| crystal | space group | case | method | energy of formation [eV per atom] |
|---|---|---|---|---|
| triclinic La2MnN3 | P1 | - | r2SCAN | -1.27 |
| rhombohedral Hg2In2Te | R-3m | - | r2SCAN+rVV10 | -0.17 |
| cubic PdAu7 | Fm-3m | - | r2SCAN+rVV10 | -0.05 |
| orthorhombic YCoSn | Pnma | - | r2SCAN | -0.50 |
| monoclinic Cu2ZnIn2S5 | Cm | - | r2SCAN | -0.70 |
| Pr2ErSi2 | P4/mbm | - | r2SCAN | -0.76 |
| tetragonal AgCuZnSiTe4 | I-4 | - | r2SCAN+rVV10 | -0.18 |
| ScSnO | P4/nmm | - | r2SCAN | -2.14 |
| tetragonal Co9Si4B2 | I-42m | - | r2SCAN | -0.34 |
| tetragonal Li2SrGeS4 | I-42m | - | r2SCAN | -1.44 |
| rhombohedral ordered ZrSb0.5As0.5 | R3m | - | r2SCAN | -1.09 |
| cubic PdIn2 | Fm-3m | - | r2SCAN | -0.48 |
| monoclinic Ca4Fe3CrO10 | P21/c | - | r2SCAN+U | -2.54 |
| Ca7Zn24SnO32 | P1 | no spin | B3LYP | -1.91 |
| Li2MnN2 | P-3m1 | - | r2SCAN | -0.64 |
| monoclinic RbYMnWO6 | P21 | - | r2SCAN+U | -2.67 |